Calculated properties

[r²SCAN, with a whole hole] triclinic (OF2)(PF5) in P-1, element: O, hole: whole: first inflection point of the O K-edge with a full core hole = 533.9 eV, energy of the first absorption maximum at the oxygen K edge in the full-core-hole (FCH) approximation = 534.3 eV, absorption cross-section at the first O K-edge peak with a full core hole = 11.710 Mb, position of the oxygen K-edge absorption maximum in the full core-hole (FCH) approximation = 534.3 eV
[r²SCAN, with a whole hole] tetragonal NaBa2SrTi2Ta2O12 in P-4m2, element: O, hole: whole: first inflection point of the O K-edge with a full core hole = 530.7 eV, energy of the first absorption maximum at the oxygen K edge in the full-core-hole (FCH) approximation = 532.2 eV, absorption cross-section at the first O K-edge peak with a full core hole = 0.742 Mb, position of the oxygen K-edge absorption maximum in the full core-hole (FCH) approximation = 536.9 eV
[r²SCAN, with a whole hole] monoclinic (BF3)3(OF2)2 in C2, element: O, hole: whole: first inflection point of the O K-edge with a full core hole = 533.7 eV, energy of the first absorption maximum at the oxygen K edge in the full-core-hole (FCH) approximation = 534.2 eV, absorption cross-section at the first O K-edge peak with a full core hole = 11.520 Mb, position of the oxygen K-edge absorption maximum in the full core-hole (FCH) approximation = 534.2 eV
[r²SCAN, with a whole hole] rhombohedral cobalt platinum oxide CoPtO3 in R-3, element: O, hole: whole: first inflection point of the O K-edge with a full core hole = 530.5 eV, energy of the first absorption maximum at the oxygen K edge in the full-core-hole (FCH) approximation = 531.0 eV, absorption cross-section at the first O K-edge peak with a full core hole = 1.844 Mb, position of the oxygen K-edge absorption maximum in the full core-hole (FCH) approximation = 531.0 eV